| Formula | Symmetry | Case | Method | Remark | Result | observed |
|---|---|---|---|---|---|---|
| rutile lead dioxide | - | lutetium dopant on a lead site, 25% Lu-doped | DFT (LDA) | doubtful: the moment doesn't fit the electron count, so bands are partly filled on this k-mesh | total spin magnetic moment of the cell 0.718 Bohr magnetons; maximum atom-resolved spin moment 0.127 Bohr magnetons | - |
| SrO₂ (strontium peroxide) | Immm, #71 | (100) slab, 6.3 Å thin film | SevenNet-0 (machine-learned potential) | - | specific surface energy 0.7 J m-2 | - |
| CuAl₅ | Pmmm, #47 | - | EAM (force field) | - | lowest ω_opt(Γ) (< 0 if imaginary) 97.89 cm-1 | - |
| VW₂CN₂ | P6̄m2, #187 | - | DFT-HSE06 | - | density of states within about 0.4 eV of the Fermi energy 0.294 states/eV per atom | - |
| akimotoite (magnesium metasilicate) | R3̄, #148 | - | WC | - | calculated largest spacing between adjacent energy levels near the Fermi level 6.104 eV; calculated ε(lowest unoccupied) − ε(highest occupied) 6.104 eV | MgSiO3 (enstatite, Pbca): band gap 8.8 eV (300 K, normal-incidence specular reflectance) |
| La₂RhNiB₂N₂ | P4̄m2, #115 | neutral nickel vacancy, 32-atom host supercell | TM | - | density of states within about 0.4 eV of the Fermi energy 0.339 states/eV per atom | - |
| KMnCl3 | P4/mbm | - | DFT-HSE06 | not the ground state | net magnetic moment μ 1.0 μB per atom | - |
| ZrAgAl | I4mm | - | PET-OMAD-S (machine-learned potential) | - | V/N 18 A^3/atom | - |
| ZrPt₆Sn | P4/mmm, #123 | silicon dopant on a tin site, 1 in every 4 substituted | DFT-PBEsol | - | substitutional energy 0.3 eV | - |
| Ba₄SrB₃N₆ | Im3̄m, #229 | neutral nitrogen vacancy, 28-atom host supercell | DFT (LDA) | - | density of states within about 0.4 eV of the Fermi energy 0.433 states/eV per atom | - |
| KFeAgF₆(100) slab | C2, #5 | 8.8 Å thin film | optB88-vdW | - | electron affinity (EA) 6.9 eV | - |
| Al₈PAs₃Sb₄ | Pm, #6 | neutral antimony vacancy (site 4 of 4), 32-atom supercell, elemental reference states | SOGGA | - | ΔE_f 2.6 eV | - |
| Ag₂HgGeS₃Te(010) slab | Cm, #8 | 12.0 Å thin film | HISS | - | calculated band gap 2.1 eV | - |
| Cu2In | Cmcm | (001) surface, 8.5 Å film | DFT-PBEsol | - | density of states within about 0.2 eV of the Fermi energy 0.386 states/eV per atom | - |
| Cs2In2As2O | C2/m | - | DFT-r2SCAN | - | V/N 30 A^3/atom | - |
| Co3PtPd | R3m | (11-20) surface, 9.2 Å film | DFT-PBEsol | - | density of states within about 0.2 eV of the Fermi energy 1.098 states/eV per atom; spin polarization around the Fermi energy -65.64 %; maximum atom-resolved spin moment 2.058 Bohr magnetons | - |
| Hf₆C₅O | C2/m, #12 | - | DFT-HSE06 | doubtful: it includes the strain energy of another functional's geometry | heat of formation -1.4 eV/atom | - |
| WTiSiGe3 | C2 | (100) surface, 8.4 Å film | PBEsol+DMFT | - | maximum PM-phase persistent d-shell moment 0.124 Bohr magnetons; max. instantaneous d moment 1.632 Bohr magnetons; quasiparticle mass enhancement factor m*/m_b 1.063 | - |
| HfAu₅(100) slab | C2/m, #12 | 17.6 Å thin film | DFT-r2SCAN | - | WF 4.9 eV | - |
| KNaMg2P2 | P4mm | neutral P vacancy (site 1 of 2), 24-atom cell | HISS | - | calculated ε(lowest unoccupied) − ε(highest occupied) 0.000 eV | - |
| Zr₄C₂SbS | P6̄m2, #187 | - | DFT-PBEsol | - | V/N 16 A^3/atom | - |
| CsPbBiCl₆ | P312, #149 | - | DFT-r2SCAN | - | electron effective mass 0.86 m_0 | - |
| Ga₃BNAs₃ | P1, #1 | - | DFT-r2SCAN | - | density of states within about 0.4 eV of the Fermi energy 0.071 states/eV per atom | - |
| KIn2ClBr2 | I4/mmm | - | DFT-r2SCAN | - | reflectance R at λ = 589 nm 21.78 %; 589 nm refractive index 2.732; absorption index k at 589 nm 0.208; 193 nm refractive index 1.528; absorption index k at 193 nm 1.043 | - |